Calculated properties

[r2SCAN+rVV10] MnZn2Te3 (Cc), (33-1) surface, MnZn2Te3 termination above MnZn2Te3, from the bulk band edges: E_vac − E_CBM = 3.62 eV
[HSE] TbLiO2 (Pnma), (001) surface, Li termination above half a layer of O, O and Tb, from the bulk band edges (remark: 4f levels left out): E_vac − E_CBM = -0.31 eV
[HSE] Al5C3N (P63/mmc), (10-12) surface, half a layer of Al termination above Al, half a layer of N, C, half a layer of Al and Al, from the bulk band edges: E_vac − E_CBM = 1.89 eV
[r²SCAN] Al2Ba3N4 (Pnna), (100) surface, 2 Ba termination above 2 N and 2 N, from the bulk band edges (remark: The ionisation energy lies outside the usual range, so it may be wrong): E_vac − E_CBM = -0.81 eV
[HSE] ordered CdSn0.5Si0.5P2 (I-4), (001) surface, half a layer of P termination above CdSn, from the bulk band edges: E_vac − E_CBM = 3.81 eV
[r2SCAN+rVV10] ErBa2Cl7 (P21/c), (010) surface, Ba termination above Cl and Cl, from the bulk band edges (remark: 4f levels left out): E_vac − E_CBM = 1.12 eV
[HSE] ordered GeSe0.75S0.25 (Pmn21), (110) surface, GeS termination above GeSe, from the bulk band edges: E_vac − E_CBM = 3.71 eV
[r2SCAN+rVV10] C6H5Br3Se (C2/c), (010) surface, 2 H termination above 2 H, 4 C, C2H2, C2H2 and 4 C, from the bulk band edges: E_vac − E_CBM = 3.50 eV
[HSE] SrAlSiH (P3m1), (10-10) surface, ending in AlH over Si, from the bulk band edges: E_vac − E_CBM = 4.61 eV
[r²SCAN] ordered Ge0.25Si0.75 (P-4m2), (100) surface, 2 Si termination above GeSi, from the bulk band edges: E_vac − E_CBM = 4.65 eV
[HSE] In3Ru (P42/mnm), (001) surface, RuIn termination above In, from the bulk band edges: E_vac − E_CBM = 3.87 eV
[r²SCAN] CuSrAs (P63/mmc), (10-11) surface, half a layer of Sr termination above Cu, from the bulk band edges: E_vac − E_CBM = 2.01 eV
[HSE] ordered CuIn0.75Al0.25Se2 (P1), (001) surface, Cu termination above Se, from the bulk band edges: E_vac − E_CBM = 4.60 eV
[r²SCAN] Bi2Se3O10 (C2/c), (110) surface, half a layer of O termination above O and Se, from the bulk band edges: E_vac − E_CBM = 3.25 eV
[r²SCAN] ZnB3O4(OH)3 (P21/c), (011) surface, ending in H (out of ZnH) over half a plane of H, O, Zn (out of ZnH) and BO2H, from the bulk band edges: E_vac − E_CBM = 1.47 eV
[HSE] Y4C7 (P21/c), (010) surface, Y termination above Y and C, from the bulk band edges: E_vac − E_CBM = 2.55 eV
[HSE] ZnCaO2 (Pna21), (110) surface, O termination above Ca and Ca, from the bulk band edges: E_vac − E_CBM = 0.60 eV
[r2SCAN+rVV10] SnTiO3 (P21/m), (011) surface, Sn termination above O, from the bulk band edges: E_vac − E_CBM = 3.34 eV
[r²SCAN] Cu2UO10P2 (C2/m), (20-1) surface, O termination above P, 2 O and O, from the bulk band edges: E_vac − E_CBM = 8.32 eV
[r²SCAN] half-Heusler IrHfSb, (100) surface, half a layer of Ir termination above HfSb, from the bulk band edges: E_vac − E_CBM = 3.20 eV
[r²SCAN] paramelaconite (Cu4O3), (112) surface, half a layer of Cu2O2 termination above Cu2O, from the bulk band edges: E_vac − E_CBM = 4.73 eV
[r2SCAN+rVV10] ordered SrSn0.5Ge0.5Te2 (P2/m), (10-1) surface, SrGeTe2 termination above Te, from the bulk band edges: E_vac − E_CBM = 3.01 eV
[HSE] CoBaO2 (P3121), (10-10) surface, half a layer of CoO termination above CoO, from the bulk band edges: E_vac − E_CBM = 1.89 eV
[r²SCAN] Cr2ZnSrO8 (R-3), (10-14) surface, O termination above O, O, O and SrZnCr2, from the bulk band edges: E_vac − E_CBM = 5.34 eV